Simulation summary

triclinic Li₂NiW₂O₈ (space group P-1), (010) biaxial strain, ε = +1% by PET-OMat-S (machine-learned potential) -> total energy per atom referenced to zero strain 1.472 meV per atom, average in-plane stress (σ_xx + σ_yy)/2 (tensile > 0) 2.123 GPa